Simulation summary

r2SCAN+rVV10 gives a Pca2_1 HfO2 (100) slab in vacuum (6 cation layers) (Ps ∥ c, clean 1×2 surface supercell, 1 Ta_Hf and 1 N_O per 51 Å² cell, placed in cation layer 2) (remark: not checked against measurements; the doped film is only metastable) a mean change on doping in the bond vectors of cation layer 1 (counted from the face near the dopants) of 0.08 Å, a mean change on doping in the bond vectors of cation layer 2 (counted from the face near the dopants) of 0.13 Å, a mean change on doping in the bond vectors of cation layer 3 (counted from the face near the dopants) of 0.05 Å, a mean change on doping in the bond vectors of cation layer 4 (counted from the face near the dopants) of 0.01 Å, a mean change on doping in the bond vectors of cation layer 5 (counted from the face near the dopants) of 0.01 Å and a mean change on doping in the bond vectors of cation layer 6 (counted from the face near the dopants) of 0.00 Å.
HSE06 on r2SCAN geometries predicts that Si3Ge (P-4m2) with Cd on 2.08% of the Si sites (7.5×10²⁰ cm⁻³) (ordered alloy, periodic array of neutral dopants, site beside 2 Si and 2 Ge, at the undoped r2SCAN lattice, site symmetry mm2, no spin-orbit coupling) (remark: this method missed its lab check; another form is close in energy, and other methods may prefer it) has an optical effective mass (undoped host with as many holes in rigid bands) of 0.375 m_e and a unscreened plasma energy (undoped host with as many holes in rigid bands) of 2.36 eV.
optB86b-vdW on r2SCAN geometries gives a rhenium substitutional on titanium (Re(Ti)) in TiSi2 (titanium disilicide) [Fddd] (chemical-potential range limited by precipitation of the pure elements or by vacancies forming spontaneously, without other compounds as competing phases) (remark: not checked against measurements) a solution energy (Ti-rich, Re from bulk Re) of 0.55 eV and a solution energy (Si-rich, Re from bulk Re) of -1.11 eV.
RPBE predicts that Nb ad-cluster of 5 atoms on Ti(0001) (before reaction with the surface) (remark: the same calculation in r2SCAN+rVV10 missed its lab check; the slab's magnetism may be an artefact) has an energy of the heaped or upright form less the flat-lying form of 0.76 eV.
DFT-r2SCAN gives substitutional Ni on W sites at the WSi2(110)/TiN(111) interface (tetragonal WSi2, Ti-terminated TiN) (interfacial solute density of one atom per 0.71 nm², 4:9 surface cells in coincidence at 0.2°, TiN side strained by 1.2% and 0.4%) (remark: not checked against measurements; an idealized interface, with no sites tried inside the TiN; the conductor would break within itself first) a free-surface segregation energy from a substitutional site in bulk WSi2 (negative if bound) (solute on the WSi2 fracture surface) of -3.06 eV.
DFT-HSE06 gives a calcium substitutional on gallium neighboring a fluorine substitutional on nitrogen (Ca(Ga)–F(N)) in GaN (gallium mononitride) (charge 0, spin 1/2, about C1 symmetry, nucleus: N with 4 Ga at 1.93 to 1.96 Å, 1.96 Å from the atom with the most spin, the higher in isotropic coupling's size of 2 such) (remark: this charge is never the stable one) an isotropic ¹⁴N hyperfine coupling a of 40.2 MHz, an axial ¹⁴N hyperfine coupling b (A∥ = a + 2b) of 4.24 MHz, a quadrupole coupling eQVzz/h of ¹⁴N of 0.16 MHz, a field-gradient asymmetry η of 0.32, a net spin on the atom (in its Voronoi cell) of 0.094 electrons and a net s spin on the atom (in its PAW sphere) of 0.014 electrons.
optB88-vdW//rev-vdW-DF2 predicts that the reaction SiClN(C(CH3)(NCH(CH3)2))(CH(CH3)2)* → iPr-amd* + SiCl* on Ni/Si-terminated NiSi(010) (axes b < a < c) (iPr-amd: N,N'-diisopropylacetamidinate) (remark: not checked against measurements) has a reaction energy (each species adsorbed separately) of -0.70 eV.
r2SCAN+rVV10 on rescaled r2SCAN geometries predicts that one F atom captured by the Zr monovacancy in ZrSi2 (zirconium disilicide) [Cmcm] (F in 1-fold Si coordination, displaced host Si, vacancy-formation cost included, F from gaseous F2, removed Zr to elemental Zr) (remark: not checked against measurements) has a solution energy (without zero-point energy) of 1.46 eV and a solution energy (with zero-point energy from r2SCAN) of 1.49 eV.
DFT-PBEsol gives the band of the symmetric C-H stretch of CH2 bonded to C and O (3 modes per cell) at the reacting site after the step O-H* + Si(OEt)4 → O-Si(OEt)3* + EtOH on OH-terminated amorphous InGaZnO4 (6.9 OH nm⁻²) (slab model with a cell area of 1.2 nm²) (remark: not checked against measurements; one small patch, and a learned potential made the glass; the product may have lower forms) an infrared intensity (per cell, field normal to the surface) of 27 km/mol.
HISS gives a fluorine substitutional on oxygen neighboring an oxygen vacancy defect (F(O)–Vac(O)) in alpha-quartz silicon(IV) oxide (total magnetization (μB): 0 for q = +1, 1 for q = 0) (remark: this method missed its lab check) a transition level above valence band (+1/0) of 5.81 eV and a transition level below conduction band (+1/0) of 3.17 eV.
DFT-PBEsol predicts that the band of the bend of SiH bonded to Ge and two Si (2 modes per cell) at the reacting site after the step SiH2Cl2(g) → SiH2Cl* + Cl* (at two bonded surface atoms (bare Si and bare Ge)) on otherwise hydrogen-covered silicon (110) face (slab model with a cell area of 1.3 nm²) (remark: not checked against measurements; the product may have lower forms) has an infrared intensity (per cell, field normal to the surface) of 1.5 km/mol.
DFT-HSE06 predicts that a vacancy of Mg in MgO [Fm-3m] (net spin 1 μB at charge -1 and 0 μB at charge -2) (remark: from an extrapolated curve; such values missed their lab check) has a relaxation energy (charge -1, from the geometry of charge -2) of 0.90 eV and a Huang Rhys factor (charge -1, from the geometry of charge -2) of 14.
HSE06-D3(BJ)//r2SCAN+rVV10 predicts that the ligand transfer F* + Al(CH3)3 → CH3* + AlF(CH3)2, which hands CH3 to a top Hf atom (originally bonded to 6 F; already with 1 CH3 in place of as many F) on HfF4(100) (1.52 nm² cell) (remark: r2SCAN+rVV10 missed its lab check on barriers; a higher saddle may lie on the way; a lower path may exist; the saddle may be that of another motion) has an activation barrier (from the adsorbed state) of 0.56 eV, a transition-state energy (relative to the separated reactants) of -0.54 eV and a reverse barrier (from the adsorbed products) of 0.71 eV.
r2SCAN on HSE06 geometries predicts that Nb on Al's site in α-Al2O3 [R-3c] (charge 0, spin 1, about C3 symmetry, nucleus: Nb with 6 O at 2.04 to 2.13 Å, part of the defect and with the most spin) (remark: transition-metal guests' couplings missed their lab check; the orbital term is left out, and may be large; in a test radical the isotropic part was over 25% off the all-electron value) has an axial ⁹³Nb hyperfine coupling b (A∥ = a + 2b) of -35.1 MHz.
RPBE//rev-vdW-DF2 gives the reaction cyclo[C(CH3)N(CH3)SiN(CH3)]* → SiN(C(CH3)(NCH3))(CH3)* on Ni(111) (remark: not checked against measurements) a reaction energy (each species adsorbed separately) of -0.95 eV.
harmonic transition-state theory on RPBE//rev-vdW-DF2 predicts that the conversion of surface-bound Al(CH3)3I and MoO2I into surface-bound Al(CH3)2I and MoO2(CH3)I on Mo(111) (remark: the path may rise further; only an estimate, as no saddle converged) has a log10 of the backward rate constant in s⁻¹ (300 °C, per site at unit coverages) of -6.7.